Calculated properties

With r²SCAN+rVV10, we obtain for a loss peak (mostly the O-H stretch of weakly hydrogen-bonded OH bonded to B) in the infrared difference spectrum (after less before, reacting groups only, field normal to the surface, 20 cm-1 line width) of the step B-O-H* + Hf(NMe2)4 → B-O-Hf(NMe2)3* + HNMe2 (earlier: BCl3 binds at O-H and loses Cl as HCl, then H2O replaces the grafted group's Cl with OH, releasing HCl (twice)) on OH-terminated α-cristobalite SiO2(101) with 4.9 single Si-OH groups per nm² (1.6 nm² cell) (remark: such values missed their lab check in r2SCAN+rVV10; the product may have lower forms) a harmonic frequency of 3730 cm-1. Calculations on a gain peak (mostly the antisymmetric As-H stretch of AsH2 bonded to Ge) in the infrared difference spectrum (after less before, reacting groups only, field normal to the surface, 20 cm-1 line width) of the step AsH3(g) → AsH2* + H* (at the two atoms of one dimer (bare Ge and bare Ge)) on clean Ge(001)-2×1 (2.6 nm² cell) with r²SCAN+rVV10 (remark: the product may have lower forms) yield a harmonic frequency of 2150 cm-1.